DFT results

Calculations on tetragonal ordered ZnSe₀.₅S₀.₅ (space group P-4m2) with DFT-HSE06 yield a calculated band gap E_g of 2.68 eV.
Calculations on SrSm2Al2O7 (space group I4/mmm) with DFT-r2SCAN (remark: 4f moments left out) yield a magnetic moment of 0.00 Bohr magnetons per atom.
Calculations on the (010) surface of Pd5B (space group C2/m) with DFT-r2SCAN yield a surface energy σ of 1.60 J/m².
Calculations on cubic Re₂Nb₃C (space group P4₁32) with DFT-r2SCAN yield a ρ of 12.30 g/cm³, a ΔE vs. competing phases of 212 meV per atom, a crystal binding energy relative to isolated atoms of 7.26 eV atom⁻¹ and an electronic DOS g(E_F) of 1.06 per eV per atom.
Calculations on monoclinic SrCuS₂O₆ (space group C2/c) with r2SCAN+U yield a formation enthalpy of -1.78 eV atom⁻¹.
Calculations on orthorhombic IrMoSi (space group Pnma) with DFT-r2SCAN yield a ρ of 12.35 g/cm³, a ΔE vs. competing phases of -35 meV per atom, a crystal binding energy relative to isolated atoms of 6.37 eV atom⁻¹ and an electronic DOS g(E_F) of 0.27 per eV per atom.
Calculations on monoclinic K₃SbO₄ (space group P2/c) with r2SCANh yield a magnetic moment of 0.00 Bohr magnetons per atom.
With DFT-r2SCAN, we obtain for Ag4Se5S (space group Pmmn) a V/N of 23.8 Å3/atom.
With DFT-r2SCAN, we obtain for Y12MgNi6 (space group Im-3) a bulk modulus B of 50 GPa.
Calculations on monoclinic TaInCa₂O₆ (space group P2₁/c) with DFT-r2SCAN yield a formation enthalpy of -2.99 eV atom⁻¹.
Calculations on orthorhombic Pt₃Cs₂Se₄ (space group Fmmm) with DFT-r2SCAN yield a bulk modulus B of 22 GPa.
With revTPSS, we obtain for orthorhombic Fe₄Mn (space group Fmmm) a magnetic moment of 1.88 Bohr magnetons per atom.
Calculations on triclinic Zr₉LaO₂₀ (space group P1) with HSE06, on the structure from r2SCAN, of the electrons alone, at long wavelengths yield a refractive index anisotropy (Δn) of 0.181 and a refractive index of 2.197.
With PBEsol with the coupling to phonons, we obtain for monoclinic Nb₂Zr₂C₃ (space group C2/m) a Sommerfeld coefficient of 6.42 mJ/(mol K²).
With r2SCAN+DMFT at 600 K with a fixed double counting, we obtain for monoclinic Cr₅Se₈ (space group C2/m) a relative change in resistivity for a tenfold reduction in the assumed scattering rate of 27 %, a DMFT-calculated S²/ρ in the PM phase at 600 K of 4.7 μW/(cm K²) and a κ_el (DMFT, PM phase, T = 600 K) of 2.0 W m-1 K-1.
Calculations on tetragonal Cd₂OTe (space group I-42d) with DFT-r2SCAN yield a magnetic moment of 0.00 Bohr magnetons per atom.